DFT results

Formula; Symmetry; Method; Theoretical absorption onset energy minus bandgap [eV]; Photon energy at which the direct absorption coefficient reaches 10 μm⁻¹ [eV]; Linear absorption coefficient (direct transitions, 589 nm) [per μm]; Theoretical maximum power conversion efficiency of a 0.5 μm thick solar cell from direct absorption [%]
Na3Sr3GaP4; P6_3mc; r2SCAN+rVV10 shifted to the HSE06 gap; 0.21; 2.75; 2.5; 26.7
Sn5S2Br6; C2/m; r2SCAN+rVV10 shifted to the HSE06 gap; 0.55; 2.94; 0.037; 10.7
Ag3Cu3P2S8; P1; r2SCAN shifted to the HSE06 gap; 0.29; 3.23; 0.00; 9.3
Na2OsCl6; R-3; r2SCAN+rVV10 shifted to the HSE06 gap; 0.07; 1.73; 0.30; 15.7